DFT results

a shorted capacitor of wurtzite Al0.86B0.14N (0001) between Mo-ended MoN(0001) electrodes (8 cation planes thick, ordered alloy with zigzag chains of the rarer cation, NiAs-type MoN strained to fit the film, single domain) was studied in TASK on r2SCAN+rVV10 geometries (remark: the same calculation in HSE06 missed its lab check; the electrode is strained by up to 6.4%; an interface reacted), where its electron barrier (interface that the polarization points away from) equals 3.06 eV, its electron barrier (interface that the polarization points toward) equals 3.25 eV, its hole barrier (interface that the polarization points away from) equals 3.07 eV and its hole barrier (interface that the polarization points toward) equals 2.88 eV.
tetragonal (P4mm) BaTiO3(001) sandwiched between short-circuited Pd(001) electrodes (17-cation-plane film with TiO2 termination, fcc Pd electrodes coherently strained to the film, sharp interfaces, single domain) was studied in PBEsol in Quantum ESPRESSO on r2SCAN+rVV10 geometries (remark: the same calculation in HSE06 missed its lab check; carriers spilled into the film in r2SCAN+rVV10, so barriers and fields reflect a pinned band edge, not the interface), where its electron barrier (interface that the polarization points away from) equals 0.31 eV, its electron barrier (interface that the polarization points toward) equals -0.27 eV, its hole barrier (interface that the polarization points away from) equals 1.50 eV and its hole barrier (interface that the polarization points toward) equals 2.08 eV.
Within LDA on r2SCAN+rVV10 geometries, a shorted FeCAP made of (001)-oriented Pca21 HfO2 and (111)-oriented, titanium-terminated TiN electrodes (8 cation planes thick, rock-salt TiN strained to fit the film, abrupt single-domain model, polarization counted from cubic fluorite, with 1/2 O removed and 1/2 N added for each outermost cation at its top interface, polarized toward the top interface) (remark: the same calculation in HSE06 missed its lab check; a band edge is near the Fermi level in r2SCAN+rVV10, so carriers may spill into the film; electrons in the film probably pin an interface's barrier) is found to have an electron barrier (interface that the polarization points away from) of 0.82 eV, an electron barrier (interface that the polarization points toward) of 0.26 eV, a hole barrier (interface that the polarization points away from) of 3.44 eV and a hole barrier (interface that the polarization points toward) of 4.00 eV.
Within r2SCAN+rVV10, a shorted FeCAP made of (001)-oriented Pca21 Hf0.5Zr0.5O2 and (111)-oriented, titanium-terminated TiN electrodes (8 cation planes thick, ordered alloy, rock-salt TiN strained to fit the film, abrupt single-domain model, polarization counted from cubic fluorite, with W in place of all the outermost cations and 1 O added for each outermost cation at its top interface, polarized toward the top interface) (remark: the same calculation in HSE06 missed its lab check; sensitive to spin) is found to have an electron barrier (interface that the polarization points away from) of 1.08 eV, an electron barrier (interface that the polarization points toward) of 2.25 eV, a hole barrier (interface that the polarization points away from) of 3.59 eV and a hole barrier (interface that the polarization points toward) of 2.42 eV.
Within r2SCAN+rVV10, a shorted MIM structure with rhodium-terminated RhAl(001) plates and a (001)-oriented P4mm PbZr0.5Ti0.5O3 insulator (17 cation planes thick, ending in (Zr,Ti)O2, ordered alloy, CsCl-type RhAl strained to fit the film, abrupt single-domain model) (remark: the same calculation in HSE06 missed its lab check; the electrode is strained by up to 5.2%; carriers spilled into the film in r2SCAN+rVV10, so barriers and fields reflect a pinned band edge, not the interface) is found to have an electron barrier (interface that the polarization points away from) of 1.36 eV, an electron barrier (interface that the polarization points toward) of -0.11 eV, a hole barrier (interface that the polarization points away from) of 1.47 eV and a hole barrier (interface that the polarization points toward) of 2.94 eV.
a shorted parallel-plate capacitor made of (0001)-oriented WZ AlN and (111)-oriented, titanium-terminated TiN electrodes (8 cation planes thick, rock-salt TiN strained to fit the film, abrupt single-domain model, with 1/3 N added for each outermost cation at its top interface, polarized away from the top interface) was studied in LDA on r2SCAN+rVV10 geometries (remark: the same calculation in HSE06 missed its lab check), where its electron barrier (interface that the polarization points away from) equals 2.66 eV, its electron barrier (interface that the polarization points toward) equals 2.19 eV, its hole barrier (interface that the polarization points away from) equals 1.65 eV and its hole barrier (interface that the polarization points toward) equals 2.12 eV.
Within LDA on r2SCAN+rVV10 geometries, a shorted FeCAP made of (001)-oriented Pca21 Hf0.5Zr0.5O2 and (111)-oriented, tantalum-terminated TaN electrodes (8 cation planes thick, ordered alloy, rock-salt TaN strained to fit the film, abrupt single-domain model, polarization counted from cubic fluorite, with 1 O added for each outermost cation at its top interface, polarized away from the top interface) (remark: the same calculation in HSE06 missed its lab check) is found to have an electron barrier (interface that the polarization points away from) of 0.69 eV, an electron barrier (interface that the polarization points toward) of 1.51 eV, a hole barrier (interface that the polarization points away from) of 3.32 eV and a hole barrier (interface that the polarization points toward) of 2.50 eV.
a shorted capacitor of polar (Pca21) ZrO2 (001) between Ti-ended TiN(111) electrodes (8 cation planes thick, rock-salt TiN strained to fit the film, abrupt single-domain model, polarization counted from cubic fluorite, with 1/2 H added for each outermost cation at its top interface, polarized away from the top interface) was studied in RPBE on r2SCAN+rVV10 geometries (remark: the same calculation in HSE06 missed its lab check; a band edge is near the Fermi level in r2SCAN+rVV10, so carriers may spill into the film; electrons in the film probably pin an interface's barrier), where its electron barrier (interface that the polarization points away from) equals 0.62 eV, its electron barrier (interface that the polarization points toward) equals 0.23 eV, its hole barrier (interface that the polarization points away from) equals 3.34 eV and its hole barrier (interface that the polarization points toward) equals 3.74 eV.
a shorted MIM structure with iridium-terminated IrAl(001) plates and a (001)-oriented P4mm PbZr0.5Ti0.5O3 insulator (16 cation planes thick, ending in (Zr,Ti)O2 below and PbO above, ordered alloy, CsCl-type IrAl strained to fit the film, abrupt single-domain model, polarized away from the top interface) was studied in LDA on r2SCAN+rVV10 geometries (remark: the same calculation in HSE06 missed its lab check; the electrode is strained by up to 5.7%; carriers spilled into the film in r2SCAN+rVV10, so barriers and fields reflect a pinned band edge, not the interface), where its electron barrier (interface that the polarization points away from) equals 1.10 eV, its electron barrier (interface that the polarization points toward) equals -0.26 eV, its hole barrier (interface that the polarization points away from) equals 1.25 eV and its hole barrier (interface that the polarization points toward) equals 2.62 eV.
Within LDA on r2SCAN+rVV10 geometries, a shorted capacitor of wurtzite Zn0.67Mg0.33O (0001) between Ni-ended NiAl(001) electrodes (8 cation planes thick, ordered alloy with zigzag chains of the rarer cation, CsCl-type NiAl strained to fit the film, abrupt single-domain model) (remark: the same calculation in HSE06 missed its lab check; a band edge is near the Fermi level in r2SCAN+rVV10, so carriers may spill into the film) is found to have an electron barrier (interface that the polarization points away from) of -0.20 eV, an electron barrier (interface that the polarization points toward) of 0.19 eV, a hole barrier (interface that the polarization points away from) of 1.86 eV and a hole barrier (interface that the polarization points toward) of 1.47 eV.
Within PBEsol with a finer k-mesh on r2SCAN+rVV10 geometries, a wurtzite-phase Zn0.67Mg0.33O (0001) layer between two grounded N-terminated MoN (0001) contacts (8-cation-layer monodomain film, minority cations ordered in zigzag chains, sharp interfaces, NiAs-structure MoN electrodes strained to the film lattice) (remark: the same calculation in HSE06 missed its lab check; an electrode reconstructed; carriers spilled into the film in r2SCAN+rVV10, so barriers and fields reflect a pinned band edge, not the interface) is found to have an electron barrier (interface that the polarization points away from) of 1.73 eV, an electron barrier (interface that the polarization points toward) of 1.18 eV, a hole barrier (interface that the polarization points away from) of -0.09 eV and a hole barrier (interface that the polarization points toward) of 0.46 eV.
a short-circuited stack of SrO-terminated SrRuO3(001) bottom electrode, tetragonal P4mm PbTiO3 (001) film and Al(001) top electrode (17-cation-plane film with TiO2 terminations, cubic-perovskite SrRuO3 and fcc Al matched to the film in-plane lattice, sharp interfaces, single domain, P pointing toward the bottom interface) was studied in r2SCAN+rVV10 (remark: the same calculation in HSE06 missed its lab check; an electrode reconstructed; carriers spilled into the film in r2SCAN+rVV10, so barriers and fields reflect a pinned band edge, not the interface), where its electron barrier (interface that the polarization points away from) equals -0.11 eV, its electron barrier (interface that the polarization points toward) equals -0.16 eV, its hole barrier (interface that the polarization points away from) equals 2.11 eV and its hole barrier (interface that the polarization points toward) equals 2.16 eV.
a shorted MIM structure with rhodium-terminated RhAl(001) plates and a (001)-oriented P4mm KNbO3 insulator (16 cation planes, lower termination NbO2, upper termination KO, CsCl-structured RhAl electrodes epitaxially strained to the film, no intermixing, single domain, P away from the lower interface) was studied in HSE06 band edges on the r2SCAN+rVV10 line-up (remark: this method missed its lab check; the electrode is strained by up to 5.6%; sensitive to the k-mesh; carriers spilled into the film in r2SCAN+rVV10, so barriers and fields reflect a pinned band edge, not the interface), where its electron barrier (interface that the polarization points away from) equals 0.21 eV, its electron barrier (interface that the polarization points toward) equals -0.01 eV, its hole barrier (interface that the polarization points away from) equals 2.71 eV and its hole barrier (interface that the polarization points toward) equals 2.92 eV.
Within PBEsol on r2SCAN+rVV10 geometries, a shorted capacitor of wurtzite Al0.86B0.14N (0001) between Cu(111) electrodes (8 cation planes thick, ordered alloy with zigzag chains of the rarer cation, fcc Cu strained to fit the film, abrupt single-domain model) (remark: the same calculation in HSE06 missed its lab check; the electrode is strained by up to 6.1%) is found to have an electron barrier (interface that the polarization points away from) of 3.19 eV, an electron barrier (interface that the polarization points toward) of 2.63 eV, a hole barrier (interface that the polarization points away from) of 1.23 eV and a hole barrier (interface that the polarization points toward) of 1.80 eV.
a slab of Pca2_1 Hf0.5Zr0.5O2(111) in contact on both sides with the (111) surface of short-circuited rhodium electrodes (6 cation planes thick, ordered alloy, fcc Rh strained to fit the film, abrupt single-domain model, polarization counted from cubic fluorite, with 1/2 O added and 1/2 H added for each outermost cation at its top interface, polarized away from the top interface) was studied in LDA on r2SCAN+rVV10 geometries (remark: the same calculation in HSE06 missed its lab check), where its electron barrier (interface that the polarization points away from) equals 1.96 eV, its electron barrier (interface that the polarization points toward) equals 1.88 eV, its hole barrier (interface that the polarization points away from) equals 2.03 eV and its hole barrier (interface that the polarization points toward) equals 2.11 eV.
Within PBEsol with a finer k-mesh on r2SCAN+rVV10 geometries, tetragonal (P4mm) BaTiO3(001) sandwiched between short-circuited Cr(001) electrodes (16 cation planes thick, ending in TiO2 below and BaO above, bcc Cr strained to fit the film, abrupt single-domain model, polarized away from the top interface, reached by spontaneous reversal from the opposite polarity) (remark: the same calculation in HSE06 missed its lab check; carriers spilled into the film in r2SCAN+rVV10, so barriers and fields reflect a pinned band edge, not the interface; electrons in the film probably pin an interface's barrier) is found to have an electron barrier (interface that the polarization points away from) of -0.51 eV, an electron barrier (interface that the polarization points toward) of 0.10 eV, a hole barrier (interface that the polarization points away from) of 2.35 eV and a hole barrier (interface that the polarization points toward) of 1.74 eV.